Calculated properties

compound	space group	method	conduction-band effective mass [mₑ]
AsCuNa2S4	I-42m	DFT (r2SCAN)	0.53
BaSrSi	F-43m	TASK	0.97
S5SeSn2Zr	P3m1	sX-LDA	0.60
AgBaCuS3SeSn	P1	SOGGA	0.31